We ran WC on CdSiO3 [R32] (on the lattice of ZnSiO3) and found that its electron effective mass is 0.34 electron masses.

We ran LDA on BaSrHfZrO6 [Pmmm] and found that its theoretical smallest direct gap is 3.355 eV.

We ran LDA on PbSnS2 [R-3m] and found that its elastic constant C44 is 57.41 GPa, its Poisson's ratio (Hill average) is 0.255, its longitudinal speed of sound in a polycrystal is 4.104 km/s, its transverse speed of sound in a polycrystal is 2.354 km/s and its elastic Debye temperature is 270.7 K.

We ran PET-OMat-S (machine-learned potential) on MgSn3O4 [#38] (remark: doubtful: the cells may differ in a second way, such as a distortion that only some of them made, so their differences needn't come from the stated change) and found that its volume is 16.7 Å³ per atom.

We ran Stillinger-Weber (force field) on Cd3Zn2S3Se2 [#8] (remark: without LO-TO splitting) and found that its highest zone-center phonon is 429 cm⁻¹.

We ran optB88-vdW on La3Pt3Bi4 [#220] (remark: doubtful: it includes the strain energy of another functional's geometry) and found that its formation energy is -0.88 eV per atom.

We ran PBE+D3(BJ) on WNbS3Te [P-6m2] and found that its lattice constant a is 3.245 Å, its lattice constant c is 25.35 Å, its density is 7.189 g/cm³ and its mean distance to the nearest neighbour is 2.526 Å.

We ran PET-MAD-S 1.6 (machine-learned potential) on Pt2Cd3Sn [R3m] and found that its volume is 21.8 Å³ per atom.

We ran GGA-PBE on AgAlMo2O8 [P2] (remark: doubtful) and found that its mean electronic relative permittivity is 7.819.

In the lab, CdO (rock salt, Fm-3m) at ambient pressure shows a smallest direct gap of 2.3 eV. When rock-salt cadmium oxide (under 16 GPa) is calculated with r²SCAN (remark: doubtful), the theoretical smallest direct gap is 1.885 eV.

We ran GGA-PBEsol on NaLiNb2O6 [#146] (uniaxial strain ∥ [0001]: -2.4%) and found that its hole mass (harmonic mean over directions) is 2.573 m_e, its energy relative to the unstrained cell is 3.759 meV/atom and its uniaxial stress, positive in tension is -4.287 GPa.

When InAlGa2Se6 [#8] is calculated with HSE06@PBE, the theoretical band gap is 1.40 eV.